First-principles data

CSi3 (P-4m2), neutral C vacancy, 32-atom cell / DFT (PBEsol) / density of states within about 0.4 eV of the Fermi level 0.255 states/eV per atom